DFT results

[GFN1-xTB (tight binding)] Ga5P2As2Sb (R3m), -0.5% biaxial strain in the (10-10) plane: V/N = 24.2 Å³/atom
[HSE06] Nb10SnPb (C2/m, #12): theoretical band gap = 0.00 eV
[SevenNet-l3i5 (machine-learned potential)] W2Co3Cu (R-3m, #166), same cell size and shape as Nb2Co3Cu: lowest zone-center optical phonon frequency (negative if imaginary) = -69.55 cm^-1
[PBEsol] CuZnAs (P63mc, #186), ε_biax = +2.4% in the (11-20) plane (remark: without LO-TO splitting): highest optical phonon frequency at Γ = 225 cm^-1
[PET-MAD-S 1.6 (machine-learned potential)] Pb3Mg2S3Se2 (R3m, #160): bulk modulus K = 58 GPa
[r2SCAN+D3(BJ)-ATM] Cd2GeSiN4 (I-4, #82): theoretical lowest direct bandgap = 2.082 eV
[mBEEF] SbInO3 (Pna21, #33): E_form = -1.52 eV/atom
[PBEsol] Cs2K2H3Br (Pmmm) (remark: doubtful: the cell and its end members may not have kept one structure): enthalpy of mixing ΔH_mix from the Pmmm end members Cs4H3Br and K4H3Br = 34.12 meV atom⁻¹